Computed values

| crystal | symmetry | functional | remark | formation energy referenced to the I-43m phases of Sr4In6O12Te and Cd4In6O12Te [meV atom⁻¹] |
|---|---|---|---|---|
| Sr3CdIn6O12Te | R3m, no. 160 | r2SCAN+D3(BJ)-ATM | doubtful: it includes the strain energy of another functional's geometry | -3.465 |